Simulation summary

HSE06 (relaxed in HSE06) predicts that interstitial O in amorphous In-Ga-Zn oxide (In:Ga:Zn = 1:1:2) (remark: a learned potential made the glass; not checked against measurements, and a related check on crystals missed) has a standard deviation over sites of the effective correlation energy U of 0.31 eV. PBEsol ΔSCF on r2SCAN+rVV10 geometries gives a C atom (bonded to 2 C and N, and to Mo of the surface) of intact adsorbed aniline on bare (110)-oriented molybdenum surface (coverage 0.89 per nm²) (remark: not checked against measurements) a core-level C 1s binding-energy shift (relative to C bonded to N and 2 C in gaseous aniline, after adding the adsorbate-free surface's work function) of -0.73 eV.